Calculations on the recoil ejection of Mg from the surface of bare MgO(100) modified by 2:1 Cl-for-O replacement (5.7/nm²) (T = 0 K, cell area A = 1.41 nm², outward recoil ⊥ surface, Mg bound to 6 substrate Cl atoms, height −1.42 Å relative to the topmost atom) with HSE06 on r2SCAN geometries (remark: not checked against measurements) yield a frozen-atom removal energy (to take neutral Mg far away with every atom frozen) of 9.90 eV.
Calculations on a Zn atom (bonded to 4 O; 2.62 Å from the defect) at interstitial H (charge +1; as a hydroxyl; nearest metals Zn at 2.4 Å, Zn at 2.6 Å, Zn at 2.6 Å, Zn at 2.8 Å and Zn at 2.9 Å) in amorphous In-Zn mixed oxide with a molar In-to-Zn ratio of 1:5 with DFT (r2SCAN) (remark: such values missed their lab check; a learned potential made the glass; includes a lasting rearrangement of the glass) yield a quadrupole coupling C_Q of ⁶⁷Zn of 23.0 MHz and a field-gradient asymmetry η of 0.38.
With r2SCAN+rVV10, we obtain for magnesium-doped HfO2 in the polar Pca2_1 phase, Mg on 6.25% of cation sites with compensating V_O on 3.12% of O sites ((111) layer under equibiaxial strain of +2%, one Hf30Mg2O62 special quasi-random cell, domain-wall-free switching with interchange of spacer and polar sublayers) (remark: not checked against measurements) an energy of the reversed state relative to the start, with the dopants left in place of 27.6 meV per formula unit, a spontaneous polarization (half the charge switched along c) of 42.1 μC/cm² and a spontaneous polarization (normal to the film) of 23.9 μC/cm².
With transition-state theory with Eckart tunneling on CCSD(T)//ωB97X-D3(BJ), we obtain for the gas-phase reaction Hf(CH3O)(NH2)3 + NH3 → Hf(NH2)4 + CH3OH (remark: the same calculation in ωB97M-V missed its lab check on rates; its basis overbinds saddles with such heavy atoms, so the barrier is probably too low) a log10 of the rate constant in cm³ molecule⁻¹ s⁻¹ (100 °C, high-pressure limit) of -19.8, a log10 of the rate constant in cm³ molecule⁻¹ s⁻¹ (200 °C, high-pressure limit) of -18.0, a log10 of the rate constant in cm³ molecule⁻¹ s⁻¹ (300 °C, high-pressure limit) of -17.1 and a log10 of the rate constant in cm³ molecule⁻¹ s⁻¹ (400 °C, high-pressure limit) of -16.4.
With HSE06 on r2SCAN geometries, we obtain for an O atom (bonded to 3 In and 1 Ga; 3.37 Å from the defect) at an O vacancy with one H 3.6 Å away (charge -1; as H on metal; the missing O was bonded to 3 In and 1 Zn; the metals nearest to the vacant site are In at 1.7 Å, In at 2.0 Å, In at 2.3 Å, In at 3.5 Å and In at 3.9 Å) in a-InGaZnO (In:Ga:Zn = 10:1:1) (remark: such values missed their lab check; a learned potential made the glass; it may ionize in a larger cell; metals trap two of the electrons, and in HSE06 such forms are almost never as stable as charge +1) a quadrupole coupling C_Q of ¹⁷O of 3.88 MHz.
Calculations on an O atom (neighbours Ga at 1.87 Å (which has 4 O), Ga at 1.99 Å (5 O), In at 2.06 Å (4 O); 3.91 Å from the defect) at an O vacancy (charge 0; the missing O was bonded to 3 Ga; nearest metals Ga at 1.4 Å, Ga at 1.9 Å, Ga at 2.3 Å, In at 3.4 Å and Ga at 3.7 Å) in amorphous In-Ga oxide (In:Ga = 1:1) (1 eV broadening, energy scale calibrated to ZnO's measured peak) with LAK with a full core hole on r2SCAN geometries (remark: such values missed their lab check; a learned potential made the glass) yield an onset of the O K-edge absorption (where the cross-section reaches 0.25 Mb) of 531.93 eV, a centroid of the O K-edge absorption (over 528 to 548 eV) of 538.91 eV, a peak energy of the O K-edge absorption (1st of 5 peaks) of 533.7 eV, a peak energy of the O K-edge absorption (2nd of 5 peaks) of 536.2 eV, a peak energy of the O K-edge absorption (3rd of 5 peaks) of 538.1 eV and a peak energy of the O K-edge absorption (4th of 5 peaks) of 540.5 eV.
Calculations on Ga-site Li adjacent to O-site C in β-Ga2O3 [#12] (charge +1, spin 1/2, on the Ga site with 6 O at a mean 2.00 Å and the O site with 4 Ga at a mean 2.01 Å, about Cs symmetry, nucleus: Ga with 4 O at 1.82 to 1.90 Å, 2.94 Å from the atom with the most spin, mean of 2 alike) with PBEsol on HSE06 geometries (remark: this charge is never the stable one; the isotropic part lacks core polarization) yield an isotropic ⁶⁹Ga hyperfine coupling a of 182 MHz and an axial ⁶⁹Ga hyperfine coupling b (A∥ = a + 2b) of 6.83 MHz.
With ωB97M-V/C-PCM//B3LYP-D4, we obtain for the reaction of water with Ge(OH)3-OSiH3 (SiGe oxide cluster model) that breaks the Ge–O bond in aqueous solution (no added explicit waters, c(etchant) = 1 mol dm⁻³, adduct-free direct pathway) (remark: this method missed its lab check; the change with temperature is unreliable) a log10 of the Eyring rate per bond in s⁻¹ (80 °C, in pure water) of -3.3 and a log10 of the Eyring rate per bond in s⁻¹ (160 °C, in pure water) of -1.3.